Simulation summary

r²SCAN gives H at an interstitial site in a-In2O3 (sample mean, EF at the conduction-band edge, referenced to ½H2) (remark: a learned potential made the glass; not checked against measurements) a formation energy of the most favorable site in the +1 charge state of -1.84 eV and an energy of formation at the most favourable site (charge -1, only the hydride included at -1) of 1.20 eV.
RPBE ΔSCF on r2SCAN+rVV10 geometries predicts that a surface Rh atom (bonded to 9 Rh, and to As of the adsorbate; 0.1 Å above the adsorbate-free surface's top heavy atom) beside intact adsorbed AsH3 on bare Rh(111) (coverage 1.01 per nm²) (remark: its lab check passed, but had no case like this; at best metastable, as a reacted form is lower) has a Rh 3d5/2 core-level binding energy relative to EF (calibrated against one experimental peak) of 307.16 eV and a Rh 3d5/2 core-level shift with respect to the substrate line of -0.06 eV.
rev-vdW-DF2 gives c-[CCHCHCHCH]* + O* → c-[CCCHCHCH]* + OH* on Ru(10-11) a d(C–H) at the transition state for the bond being cleaved of 1.38 Å, a length of the forming H-O bond in the transition state of 1.35 Å, an abs(ν_imag) at the TS, rigid slab of 1571 1/cm, a q_ads(TS), net Bader charge of -1.41 e and a ZPE correction to the forward barrier of -0.13 eV.
r2SCAN-D4/SMD//B3LYP-D4 predicts that the cleavage by aqueous H3PO4 of the Ti–N bond in a Ti(OH)3-NHTi(OH)3 cluster modeling the oxidized surface of titanium nitride (explicit solvation by 3 further H2O, 1 mol dm⁻³ etchant, mechanism in which the metal first coordinates the new ligand) (remark: this method missed its lab check; includes the metal's uptake of water; the metal may hold too few waters; forms with a further bridge, which can be much lower, were left out) has a ΔG(separated reactants → reactant complex) at 25 °C of -30.7 kJ/mol, an activation free energy from the separated reactants to the first transition state (Ti–O bond formation) at 25 °C of -16.2 kJ/mol, a relative Gibbs energy ΔG of the intermediate (bond uncleaved, incoming non-water group bound to the metal, 25 °C, separated reactants as zero) of -68.2 kJ/mol, a free energy of the second transition state (Ti–N bond breaking) relative to the isolated reactants at 25 °C of -38.2 kJ/mol and a free energy of the product complex with respect to the isolated reactants at 25 °C of -93.6 kJ/mol.
HSE06-D3//r2SCAN+rVV10 gives OH adsorbed on hydroxylated monoclinic HfO2(001), with 7.6 bridging OH per nm² (non-dissociative adsorption, θ = 0.95 nm⁻²) (remark: not checked against measurements) an E_ads (negative for stable adsorption) of -1.25 eV.
ωB97M-V/SMD//B3LYP-D4 predicts that the aqueous oxidation of the Si-Si bond of Si(OH)3-SiH2BH3⁻ (a cluster model of boron-doped silicon) by H2O2 (reactants plus 3 explicit H2O, etchant conc. 1 M, multistep oxidative route) (remark: this method missed its lab check) has a ΔG(separated reactants → reactant complex) at 25 °C of 21.7 kJ/mol, a Gibbs energy change at 25 °C on going from the separated reactants to transition state 1 (Si-O formation accompanied by 2 H transfers) of 98.3 kJ/mol, a relative Gibbs energy of the intermediate adduct (25 °C, separated reactants taken as zero) of 97.5 kJ/mol, a Gibbs free energy of TS2 (Si–O bond formation, Si–Si and O–O bond cleavage, 2 H transfers) relative to the separated reactants at 25 °C of 125.2 kJ/mol and a free energy of the product complex with respect to the isolated reactants at 25 °C of -533.8 kJ/mol.
HSE06 ΔSCF on r2SCAN+rVV10 geometries predicts that a C atom (bonded to 3 H and N; one of 10 alike) of intact adsorbed Ta(NMe2)5 on clean amorphous InGaZnO4 (adsorbed at a surface density of 0.86 × 10¹⁴ per cm²) (remark: its lab check passed, but had no case like this; one small patch, and a learned potential made the glass; partly dissociated, with a bond stretched by over 18%; at best metastable, as a reacted form is lower; a bond of the surface opens) has an EB(C 1s) (adsorbate-free surface E_vac = 0, calibrated to one experimental line) of 291.23 eV.
r2SCAN + harmonic transition-state theory predicts that a regular O atom near the interface of amorphous Al2O3 on ZnO(11-20) (3.1 Å into the amorphous Al2O3 from interface 1, total charge +1, reaction: O-H → H on another O, sought towards the channel's middle) (remark: one path at one site in one model; only H's modes are counted; no tunnelling; not checked against measurements) has a H/D KIE for the forward step at 125 °C of 3.1, a H/D KIE for the forward step at 400 °C of 2.1, a hydrogen-to-deuterium isotope effect on the backward reaction rate at 125 °C of 3.5 and a hydrogen-to-deuterium isotope effect on the backward reaction rate at 400 °C of 2.3.
TASK on r2SCAN+rVV10 geometries predicts that a shorted capacitor of wurtzite AlN (0001) between WSi2(110) electrodes (8 cation planes thick, tetragonal WSi2 strained to fit the film, abrupt single-domain model) (remark: not checked against measurements; an electrode reconstructed) has an internal electric field along the film normal (positive along the polarization) of 2.0 MV/cm.
GGA-PBEsol gives gold cluster (n = 6) on a bare theta-phase TaN(0001) substrate with an tantalum-terminated surface (unreacted with the surface) (remark: the same calculation in r2SCAN+rVV10 missed its lab check; a larger cell may hold a lower, longer shape) an energy of the heaped or upright form less the flat-lying form of 1.23 eV.
r2SCAN+rVV10 gives one Ne atom in a-TiO2 (most stable site in a single supercell, center 2.39 Å from the nearest unperturbed host atom, shortest guest–host distance d(Ne–O) = 2.51 Å, static) (remark: a learned potential made the glass) an ω_harm of the guest (highest mode, fixed host) of 200 1/cm, a 2nd highest harmonic frequency of the guest (host atoms fixed) of 170 1/cm and a 3rd highest harmonic normal-mode frequency of the gas species with the glass network fixed of 130 1/cm.
rev-vdW-DF2 predicts that atomic H adsorbed on Ni-terminated δ-Ni2Si(100) (axes b < a < c) precovered with 1.9 (EtCp) per nm² (supercell area of 1.57 nm²) has a d(H_ads–Ni_surf), shortest of 1.62 Å and a d(H_ads–Si_surf), shortest of 1.70 Å.
rev-vdW-DF2 gives surface-bound CHC on the mixed Al/Ru-terminated (110) plane of RuAl (supercell area of 1.01 nm²) a work function for an areal density of 1.0 adsorbates per nm² of 4.85 eV, a Δq_Bader per adsorbate (mean, negative for electron gain) at 1.0 nm⁻² of -1.44 e, a work function for an areal density of 2.0 adsorbates per nm² of 4.80 eV, a Δq_Bader per adsorbate (mean, negative for electron gain) at 2.0 nm⁻² of -1.45 e, a work function for an areal density of 3.0 adsorbates per nm² of 4.76 eV and a Δq_Bader per adsorbate (mean, negative for electron gain) at 3.0 nm⁻² of -1.46 e.
r2SCAN + spin-orbit coupling + Boltzmann transport with a constant mean free path predicts that ordered Mg0.5Cd0.5Ag in #225 (after r2SCAN structural relaxation) (remark: the same calculation in r2SCAN missed its lab check) has an apparent carrier conc. n_Hall at 295 K (from magnitude of avg. RH) of 10.4 ×10²² cm⁻³ and a μH(295 K) per nm of mean free path of 0.637 cm2/V·s.
optB88-vdW//r2SCAN+rVV10 predicts that the reaction O-H* + SiMe3(NHSiMe3) → O-SiMe3* + SiMe3(NH2) (SiMe3(NHSiMe3) = hexamethyldisilazane) on amorphous SiO2 with 4.1 OH/nm² (surface cell area 1.45 nm²) (remark: r2SCAN+rVV10 missed its lab check on barriers; one patch of a glass that a learned potential made; the reference surface relaxed to a lower form; the slab has a lower form) has a transition-state energy relative to the adsorbed state of 0.50 eV, a transition-state energy referenced to the reactants at infinite separation of -0.88 eV and a largest step barrier relative to a minimum on the path of 0.61 eV.
B2GP-PLYP-D3(BJ)//ωB97X-D3(BJ) predicts that GeH2(NCO)⁺ formation from gas-phase GeH3(NCO) (e⁻ + GeH3(NCO) → GeH2(NCO)⁺ + H + 2e⁻) (remark: not checked against measurements) has a reaction threshold energy from thermochemistry at 0 K of 11.21 eV.
transition-state theory on rev-vdW-DF2//r2SCAN+rVV10 predicts that p-toluidine adsorbed on bare Cu(111) (0.88 nm² cell) (remark: this method missed its lab check on desorption) has an activation energy of non-dissociative desorption at 250 °C (Arrhenius) of 0.88 eV, a decadic logarithm of the molecular desorption rate constant in s⁻¹ at 150 °C of 7.3, a decadic logarithm of the molecular desorption rate constant in s⁻¹ at 250 °C of 9.3, a decadic logarithm of the molecular desorption rate constant in s⁻¹ at 350 °C of 10.7 and a decadic logarithm of the molecular desorption rate constant in s⁻¹ at 450 °C of 11.6.
LAK + Boltzmann transport with a constant mean free path predicts that Nb2PdS6 in #12 (r2SCAN-relaxed structure, b < c < a) (remark: not checked against measurements; without dispersion, so weakly bound layers or chains may lie too far apart; its Fermi surface is small, so slight doping could change this greatly; it has a gap, or nearly one, in some functional, so may be no metal) has a three-axis average of the transverse orbital MR at a field-mean free path product of 100 T nm of 3.7 %, a three-axis average of the transverse orbital MR at a field-mean free path product of 1000 T nm of 97 %, an orbital Δρ∥/ρ0 averaged over three axes at Bℓ = 100 T·nm of 2.4 % and an orbital Δρ∥/ρ0 averaged over three axes at Bℓ = 1000 T·nm of 25 %.
GGA-PBEsol gives perovskite SrTiO3 with 1 In for Ti and 1 Nb for Ti in 4 formula units (lowest arrangement found, stress-free, space group P1, pseudocubic axes a ≤ b ≤ c, single domain at 0 K and fixed strain) (remark: the same calculation in r2SCAN+rVV10 missed its lab check; functionals disagree on how polar it is; seems to include a switch that may be irreversible; the cell is polar, so this may be a frozen ferroelectric's response; omits the quantum motion that keeps real SrTiO3 non-polar) a dielectric constant along c between fields of ±1 MV/cm of 130, a field-induced polarization at 1 MV/cm along c (stiffer field polarity) of 6.18 μC cm⁻², a U_stored (1 MV/cm, E ∥ c, stiffer polarity) of 2.73 J/cm³, a P_ind (1 MV/cm, c axis, softer polarity) of 16.58 μC cm⁻² and an electrostatic energy density stored under a field of 1 MV/cm applied in the softer sense of the c axis of 7.08 J/cm³.
HSE gives an O vacancy with added H and F near the interface of amorphous Al2O3 on amorphous InGaZnO4 (0.4 Å into the amorphous Al2O3 from interface 2) (remark: one site in one model) a M_tot (spin) for charge state 0 of 0.00 μ_B.
GGA-PBEsol predicts that w-ZnO:Cd with Cd at 41.7% of cation sites (0 GPa, Zn28Cd20O48 quasirandom supercell, single configuration) (remark: not checked against measurements) has a lattice parameter a of 3.379 Å and a c-axis lattice constant of 5.415 Å.
r2SCAN+rVV10 gives wurtzite AlN with B on 16.7% of the cation sites (stress-free, one quasi-random Al40B8N48 cell, uniform polarization reversal through the layered hexagonal structure) (remark: this method missed its lab check; real films switch at far lower fields) an ideal coercive field from the steepest point of the switching energy profile, forward of 33.4 MV/cm and a homogeneous-switching coercive field from the path's steepest slope, backward of 30.7 MV/cm.
RPBE//rev-vdW-DF2 gives the reaction 2 Al(CH3CH(CH2)CH3)3(g) + RhCp(CO)2(g) → RhAl(s) + AlCp(g) + 6 CH3C(CH2)CH3(g) + 2 CO(g) + 3 H2(g) (remark: this method missed its lab check, putting depositions too far uphill) an electronic reaction energy ΔEr of 2.70 eV, a Gibbs reaction energy at 200 °C, all gases at 1 bar each of -4.51 eV, a Gibbs reaction energy at 300 °C, all gases at 1 bar each of -5.81 eV and a Gibbs reaction energy at 400 °C, all gases at 1 bar each of -7.10 eV.
scalar-relativistic ωB97M-V predicts that an isolated pair of neutral Ni and Ba atoms (lowest electronic state found, head-on collision, by centre-of-mass energy) (remark: not checked against measurements) has a minimum internuclear distance at a collision energy of 1 eV of 1.829 Å, a minimum internuclear distance at a collision energy of 3 eV of 1.719 Å, a minimum internuclear distance at a collision energy of 10 eV of 1.536 Å, a minimum internuclear distance at a collision energy of 30 eV of 1.327 Å, a minimum internuclear distance at a collision energy of 100 eV of 1.080 Å and a minimum internuclear distance at a collision energy of 300 eV of 0.864 Å.